DFT results

DFT-LDA predicts that polar orthorhombic (Pca21) HfO2 with Sr on 3.12% of the cation sites and compensating vacancies on 1.56% of the O sites ((001) film at 0% biaxial strain, one quasi-random Hf31SrO63 cell, uniform polarization reversal with the polar and spacer layers swapping roles) (remark: the same calculation in r2SCAN+rVV10 missed its lab check; real films switch at far lower fields) has a theoretical intrinsic coercivity from the steepest slope of the polarization-reversal path, forward of 16.3 MV/cm and an Ec (intrinsic, max. path slope, backward) of 38.3 MV/cm.
DFT (PBEsol) gives Mg-substituted polar orthorhombic ZrO2 with Mg on 3.12% of cation sites and 1.56% of the O sites vacant to compensate it (film orientation (111), biaxial strain +2%, one Zr31MgO63 SQS, switching path: uniform, polar ↔ spacer layer swap) (remark: the same calculation in r2SCAN+rVV10 missed its lab check; real films switch at far lower fields) a theoretical intrinsic coercivity from the steepest slope of the polarization-reversal path, forward of 6.4 MV/cm and an Ec (intrinsic, max. path slope, backward) of 5.3 MV/cm.
DFT (PBEsol) predicts that wurtzite Al0.75Sc0.25N with Mg on 2.08% of the cation sites and O on 2.08% of the anion sites (stress-free, one quasi-random Al35Sc12MgN47O cell, uniform polarization reversal through the layered hexagonal structure) (remark: the same calculation in r2SCAN+rVV10 missed its lab check; real films switch at far lower fields) has a theoretical intrinsic coercivity from the steepest slope of the polarization-reversal path, forward of 13.1 MV/cm and an Ec (intrinsic, max. path slope, backward) of 12.9 MV/cm.
DFT (r2SCAN) predicts that polar Pca2₁ orthorhombic HfO2 ((111)-oriented layer strained biaxially by -1%, whole-crystal polarization flip in which oxygen goes through the planes of metal atoms, by way of Pbcm) (remark: the same calculation in r2SCAN+rVV10 missed its lab check; real films switch at far lower fields) has a theoretical intrinsic coercivity from the steepest slope of the polarization-reversal path, forward of 18.2 MV/cm and an Ec (intrinsic, max. path slope, backward) of 18.2 MV/cm.
DFT (PBEsol) gives wurtzite AlN with Dy on 4.17% of the cation sites (stress-free, one quasi-random Al46Dy2N48 cell, uniform polarization reversal through the layered hexagonal structure) (remark: the same calculation in r2SCAN+rVV10 missed its lab check; real films switch at far lower fields) a theoretical intrinsic coercivity from the steepest slope of the polarization-reversal path, forward of 26.5 MV/cm and an Ec (intrinsic, max. path slope, backward) of 26.5 MV/cm.
DFT-LDA gives Ga-substituted polar orthorhombic Hf0.5Zr0.5O2 with Ga on 6.25% of cation sites and 1.56% of the O sites vacant to compensate it (film orientation (001), biaxial strain +1%, one Hf15Zr15Ga2O63 SQS, switching path: uniform, polar ↔ spacer layer swap) (remark: the same calculation in r2SCAN+rVV10 missed its lab check; real films switch at far lower fields) a theoretical intrinsic coercivity from the steepest slope of the polarization-reversal path, forward of 26.1 MV/cm and an Ec (intrinsic, max. path slope, backward) of 17.6 MV/cm.
r2SCAN+rVV10 gives polar Pca2₁ orthorhombic Hf0.5Zr0.5O2 ((001) layer under equibiaxial strain of -3%, one Hf16Zr16O64 special quasi-random cell, domain-wall-free polarization reversal through the tetragonal phase) (remark: this method missed its lab check; real films switch at far lower fields) a theoretical intrinsic coercivity from the steepest slope of the polarization-reversal path, forward of 16.7 MV/cm and an Ec (intrinsic, max. path slope, backward) of 16.7 MV/cm.
DFT (PBEsol) predicts that Mg-substituted polar orthorhombic HfO2 with Mg on 3.12% of cation sites and 1.56% of the O sites vacant to compensate it (film orientation (001), biaxial strain -1%, one Hf31MgO63 SQS, switching path: uniform, polar ↔ spacer layer swap) (remark: the same calculation in r2SCAN+rVV10 missed its lab check; real films switch at far lower fields) has a theoretical intrinsic coercivity from the steepest slope of the polarization-reversal path, forward of 15.9 MV/cm and an Ec (intrinsic, max. path slope, backward) of 13.7 MV/cm.
r2SCAN+rVV10 gives magnesium-doped wurtzite ZnO (50% of cation sites) with dopants only in alternate basal planes (stress-free conditions, Zn24Mg24O48 computational cell, concerted polarization reversal of the whole cell via the layered hexagonal geometry) (remark: this method missed its lab check; real films switch at far lower fields) a theoretical intrinsic coercivity from the steepest slope of the polarization-reversal path, forward of 9.8 MV/cm and an Ec (intrinsic, max. path slope, backward) of 9.9 MV/cm.
DFT (PBEsol) predicts that polar orthorhombic (Pca21) ZrO2 with Sr on 3.12% of the cation sites and compensating vacancies on 1.56% of the O sites ((111) film at 0% biaxial strain, one quasi-random Zr31SrO63 cell, uniform polarization reversal through the tetragonal structure) (remark: the same calculation in r2SCAN+rVV10 missed its lab check; real films switch at far lower fields) has a theoretical intrinsic coercivity from the steepest slope of the polarization-reversal path, forward of 8.1 MV/cm and an Ec (intrinsic, max. path slope, backward) of 5.0 MV/cm.
r2SCAN+rVV10 predicts that polar orthorhombic (Pca21) Hf0.5Zr0.5O2 with Ge on 6.25% of the cation sites ((111) film at -1% biaxial strain, one quasi-random Hf15Zr15Ge2O64 cell, uniform polarization reversal with oxygen crossing the cation planes, through Pbcm) (remark: this method missed its lab check; real films switch at far lower fields) has a theoretical intrinsic coercivity from the steepest slope of the polarization-reversal path, forward of 17.5 MV/cm and an Ec (intrinsic, max. path slope, backward) of 17.9 MV/cm.
DFT (PBEsol) predicts that wurtzite Al0.67Sc0.33N with 16.7% Ga on the cation sublattice ((0001) film, -2% biaxial strain, Al24Sc16Ga8N48 SQS cell, homogeneous polarization switching via the h-BN-like structure) (remark: the same calculation in r2SCAN+rVV10 missed its lab check; real films switch at far lower fields) has a theoretical intrinsic coercivity from the steepest slope of the polarization-reversal path, forward of 29.2 MV/cm and an Ec (intrinsic, max. path slope, backward) of 29.4 MV/cm.
DFT-LDA predicts that wurtzite GaN with B on 25% of the cation sites (stress-free, one quasi-random Ga36B12N48 cell, uniform polarization reversal through the layered hexagonal structure) (remark: the same calculation in r2SCAN+rVV10 missed its lab check; real films switch at far lower fields) has a theoretical intrinsic coercivity from the steepest slope of the polarization-reversal path, forward of 32.9 MV/cm and an Ec (intrinsic, max. path slope, backward) of 35.6 MV/cm.
DFT (PBEsol) gives Ce-alloyed polar Pca2₁ HfO2 with Ce on 6.25% of cation sites (Hf30Ce2O64 SQS (one configuration), (001) film strained biaxially by 0%, collective polarization reversal, anions crossing the cation planes, Pbcm-mediated) (remark: the same calculation in r2SCAN+rVV10 missed its lab check; real films switch at far lower fields) a theoretical intrinsic coercivity from the steepest slope of the polarization-reversal path, forward of 17.9 MV/cm and an Ec (intrinsic, max. path slope, backward) of 17.9 MV/cm.
r2SCAN+rVV10 gives polar orthorhombic (Pca21) HfO2 with Al on 6.25% of the cation sites and compensating vacancies on 1.56% of the O sites ((111) film at -1% biaxial strain, one quasi-random Hf30Al2O63 cell, uniform polarization reversal through the tetragonal structure) (remark: this method missed its lab check; the tetragonal structure is distorted; real films switch at far lower fields) a theoretical intrinsic coercivity from the steepest slope of the polarization-reversal path, forward of 8.0 MV/cm and an Ec (intrinsic, max. path slope, backward) of 5.3 MV/cm.
DFT-LDA predicts that Ti-alloyed polar Pca2₁ Hf0.5Zr0.5O2 with Ti on 6.25% of cation sites (film orientation (111), biaxial strain +2%, one Hf15Zr15Ti2O64 SQS, switching path: uniform, polar ↔ spacer layer swap) (remark: the same calculation in r2SCAN+rVV10 missed its lab check; another path to the same state is lower; real films switch at far lower fields) has a theoretical intrinsic coercivity from the steepest slope of the polarization-reversal path, forward of 14.7 MV/cm and an Ec (intrinsic, max. path slope, backward) of 14.8 MV/cm.
r2SCAN+rVV10 gives Y-substituted polar orthorhombic ZrO2 with Y on 6.25% of cation sites and 1.56% of the O sites vacant to compensate it ((111) layer under equibiaxial strain of -3%, one Zr30Y2O63 special quasi-random cell, domain-wall-free polarization reversal through the tetragonal phase) (remark: this method missed its lab check; the path passes a structure below both polar states; real films switch at far lower fields) a theoretical intrinsic coercivity from the steepest slope of the polarization-reversal path, forward of 8.7 MV/cm and an Ec (intrinsic, max. path slope, backward) of 7.1 MV/cm.
DFT (r2SCAN) gives Ce-alloyed polar Pca2₁ Hf0.5Zr0.5O2 with Ce on 6.25% of cation sites (film orientation (111), biaxial strain +1%, one Hf15Zr15Ce2O64 SQS, switching path: uniform, polar ↔ spacer layer swap) (remark: the same calculation in r2SCAN+rVV10 missed its lab check; another path to the same state is lower; real films switch at far lower fields) a theoretical intrinsic coercivity from the steepest slope of the polarization-reversal path, forward of 11.4 MV/cm and an Ec (intrinsic, max. path slope, backward) of 11.3 MV/cm.
r2SCAN+rVV10 gives Ce-alloyed polar Pca2₁ HfO2 with Ce on 6.25% of cation sites (stress-free, single Hf30Ce2O64 special quasirandom structure, collective polarization reversal through the nonpolar tetragonal intermediate) (remark: this method missed its lab check; real films switch at far lower fields) a theoretical intrinsic coercivity from the steepest slope of the polarization-reversal path, forward of 17.1 MV/cm and an Ec (intrinsic, max. path slope, backward) of 16.7 MV/cm.
DFT (r2SCAN) predicts that Si-alloyed polar Pca2₁ Hf0.5Zr0.5O2 with Si on 6.25% of cation sites ((111) layer under equibiaxial strain of 0%, one Hf15Zr15Si2O64 special quasi-random cell, domain-wall-free polarization reversal through the tetragonal phase) (remark: the same calculation in r2SCAN+rVV10 missed its lab check; the tetragonal structure is distorted; real films switch at far lower fields) has a theoretical intrinsic coercivity from the steepest slope of the polarization-reversal path, forward of 28.8 MV/cm and an Ec (intrinsic, max. path slope, backward) of 9.1 MV/cm.
DFT (PBEsol) predicts that polar orthorhombic (Pca2_1) HfO2, Sn on 6.25% of cation sites, uncompensated O vacancies on 3.12% of O sites (stress-free, one Hf30Sn2O62 SQS, homogeneous ferroelectric reversal, oxygen shifting across the cation planes via the Pbcm phase) (remark: the same calculation in r2SCAN+rVV10 missed its lab check; real films switch at far lower fields) has a theoretical intrinsic coercivity from the steepest slope of the polarization-reversal path, forward of 16.9 MV/cm and an Ec (intrinsic, max. path slope, backward) of 17.0 MV/cm.
DFT-LDA gives polar orthorhombic (Pca2_1) HfO2, Si on 3.12% of cation sites, uncompensated O vacancies on 3.12% of O sites (zero stress, single Hf31SiO62 SQS cell, homogeneous polarization switching with polar and spacer layers interchanged) (remark: the same calculation in r2SCAN+rVV10 missed its lab check; real films switch at far lower fields) a theoretical intrinsic coercivity from the steepest slope of the polarization-reversal path, forward of 19.7 MV/cm and an Ec (intrinsic, max. path slope, backward) of 9.7 MV/cm.
r2SCAN+rVV10 predicts that Sc-substituted polar orthorhombic ZrO2 with Sc on 6.25% of cation sites and 1.56% of the O sites vacant to compensate it ((111) layer under equibiaxial strain of 0%, one Zr30Sc2O63 special quasi-random cell, domain-wall-free polarization reversal through the tetragonal phase) (remark: this method missed its lab check; real films switch at far lower fields) has a theoretical intrinsic coercivity from the steepest slope of the polarization-reversal path, forward of 8.7 MV/cm and an Ec (intrinsic, max. path slope, backward) of 7.8 MV/cm.
DFT-LDA predicts that wurtzite GaN with Sc on 8.33% of the cation sites ((0001) film at +1% biaxial strain, one quasi-random Ga44Sc4N48 cell, uniform polarization reversal through the layered hexagonal structure) (remark: the same calculation in r2SCAN+rVV10 missed its lab check; real films switch at far lower fields) has a theoretical intrinsic coercivity from the steepest slope of the polarization-reversal path, forward of 36.8 MV/cm and an Ec (intrinsic, max. path slope, backward) of 36.9 MV/cm.
r2SCAN+rVV10 gives polar orthorhombic (Pca2_1) HfO2, Sn on 3.12% of cation sites, uncompensated O vacancies on 1.56% of O sites (stress-free, single Hf31SnO63 special quasirandom structure, collective polarization reversal through the nonpolar tetragonal intermediate) (remark: this method missed its lab check; real films switch at far lower fields) a theoretical intrinsic coercivity from the steepest slope of the polarization-reversal path, forward of 15.9 MV/cm and an Ec (intrinsic, max. path slope, backward) of 12.4 MV/cm.
DFT-LDA predicts that the polar Pca2₁ phase of HfO2 with 12.5 cat.% Lu and 12.5 cat.% Ta (stress-free, single Hf24Lu4Ta4O64 special quasirandom structure, collective polarization reversal through the nonpolar tetragonal intermediate) (remark: the same calculation in r2SCAN+rVV10 missed its lab check; real films switch at far lower fields) has a theoretical intrinsic coercivity from the steepest slope of the polarization-reversal path, forward of 16.1 MV/cm and an Ec (intrinsic, max. path slope, backward) of 17.1 MV/cm.
DFT (r2SCAN) predicts that wurtzite ZnO with 41.7% Mg on the cation sublattice (stress-free, single Zn28Mg20O48 special quasirandom structure, collective polarization reversal through the hexagonal-BN-like intermediate) (remark: the same calculation in r2SCAN+rVV10 missed its lab check; real films switch at far lower fields) has a theoretical intrinsic coercivity from the steepest slope of the polarization-reversal path, forward of 11.8 MV/cm and an Ec (intrinsic, max. path slope, backward) of 11.8 MV/cm.
DFT (PBEsol) gives the polar Pca2₁ phase of HfO2 with 12.5 cat.% La and 12.5 cat.% Nb (stress-free, single Hf24La4Nb4O64 special quasirandom structure, collective polarization reversal through the nonpolar tetragonal intermediate) (remark: the same calculation in r2SCAN+rVV10 missed its lab check; real films switch at far lower fields) a theoretical intrinsic coercivity from the steepest slope of the polarization-reversal path, forward of 9.0 MV/cm and an Ec (intrinsic, max. path slope, backward) of 9.1 MV/cm.
DFT (r2SCAN) predicts that the polar Pca2₁ phase of Hf0.5Zr0.5O2 doped with N on 3.12% of anion sites and compensated by vacancies on 1.56% of O sites (stress-free, single Hf16Zr16O61N2 special quasirandom structure, collective polarization reversal through the nonpolar tetragonal intermediate) (remark: the same calculation in r2SCAN+rVV10 missed its lab check; real films switch at far lower fields) has a theoretical intrinsic coercivity from the steepest slope of the polarization-reversal path, forward of 12.6 MV/cm and an Ec (intrinsic, max. path slope, backward) of 9.3 MV/cm.
DFT (PBEsol) gives calcium- and tantalum-codoped wurtzite AlN, with 16.7% and 8.33% of cation sites occupied, respectively (stress-free, single Al36Ca8Ta4N48 special quasirandom structure, collective polarization reversal through the hexagonal-BN-like intermediate) (remark: the same calculation in r2SCAN+rVV10 missed its lab check; real films switch at far lower fields) a theoretical intrinsic coercivity from the steepest slope of the polarization-reversal path, forward of 20.8 MV/cm and an Ec (intrinsic, max. path slope, backward) of 18.5 MV/cm.
r2SCAN+rVV10 gives polar orthorhombic (Pca21) Hf0.5Zr0.5O2 with Ti on 18.8% of the cation sites (stress-free, one quasi-random Hf13Zr13Ti6O64 cell, uniform polarization reversal with the polar and spacer layers swapping roles) (remark: this method missed its lab check; real films switch at far lower fields) a theoretical intrinsic coercivity from the steepest slope of the polarization-reversal path, forward of 7.2 MV/cm and an Ec (intrinsic, max. path slope, backward) of 10.3 MV/cm.
DFT (PBEsol) gives polar orthorhombic (Pca21) Hf0.5Zr0.5O2 with Ca on 3.12% of the cation sites and compensating vacancies on 1.56% of the O sites ((111) film at +2% biaxial strain, one quasi-random Zr16Hf15CaO63 cell, uniform polarization reversal with oxygen crossing the cation planes, through Pbcm) (remark: the same calculation in r2SCAN+rVV10 missed its lab check; real films switch at far lower fields) a theoretical intrinsic coercivity from the steepest slope of the polarization-reversal path, forward of 18.3 MV/cm and an Ec (intrinsic, max. path slope, backward) of 16.9 MV/cm.